Calculated properties

We ran finite-field PBEsol on those unreacted O-H bonds that were held in place (3 per cell) around the step O-H* + HfI4 → O-HfI3* + HI on α-cristobalite SiO2(101) surface with 4.9 single silanol groups per nm² (simulation cell of 1.6 nm²) (remark: not checked against measurements; each bond is taken as a local mode) and found that its summed infrared intensity of their stretches (before the step, field normal to the surface) is 23 km/mol.
When those unreacted Ge-H bonds that were held in place (4 per cell) around the step O-H* + SiMe3(NMe2) → O-SiMe3* + HNMe2 on germanium (100)-(2×1) surface with one OH group and one hydrogen atom per dimer and the groups lined up on one side of the row (simulation cell of 1.3 nm²) is calculated with finite-field PBEsol (remark: not checked against measurements; each bond is taken as a local mode), the summed infrared intensity of their stretches (before the step, field normal to the surface) is 76 km/mol.
When those unreacted N-H bonds that were held in place (23 per cell) around the step N-Hf(NH2)(NEtMe)2* + NH3 → N-Hf(NH2)2(NEtMe)* + HNEtMe (earlier: Hf(NEtMe)4 binds at N-H and loses NEtMe as HNEtMe, then NH3 replaces the grafted group's NEtMe with NH2, releasing HNEtMe) on β-Si3N4(0001) (NH2: 6.0 nm⁻², NH: 6.0 nm⁻²) (simulation cell of 1.5 nm²) is calculated with finite-field PBEsol (remark: not checked against measurements; each bond is taken as a local mode), the summed infrared intensity of their stretches (before the step, field normal to the surface) is 296 km/mol.
When those unreacted Si-H bonds that were held in place (9 per cell) around the step Cl* + H* → HCl(g) (at two top atoms that face each other across a trough (Ge-Cl and Ge-H)) on otherwise H-terminated Si(110) (simulation cell of 1.3 nm²) is calculated with finite-field PBEsol (remark: not checked against measurements; the product may have lower forms; each bond is taken as a local mode), the summed infrared intensity of their stretches (after the step, field normal to the surface) is 66 km/mol.